Calculated properties

Al4S4BrClI2 (space group P1) was studied in rev-vdW-DF2, where its mh* (harmonic average over directions) equals 0.719 m_e.
Within r2SCAN+rVV10, YReCo4 (space group F-43m) is found to have a magnetization M of 1.4 μB per atom.
Within OFR2, LaPd6Sb (space group P4/mmm) is found to have a ΔHf of -0.6 eV per atom.
Within r2SCANh, Mg4Zn2S3Te3 (space group P3m1) (in the unit cell of Cd4Zn2S3Te3) is found to have a computed minimum vertical band gap of 2.368 eV.